crystal & space group & functional & distance to the next valence band [eV] \\
\hline
CaY2Se2S2 & P2/m & r²SCAN+rVV10 & 0.05 \\
Au1 I4 K1 & P2$_1$/c, No. 14 & r²SCAN+rVV10 & 0.11 \\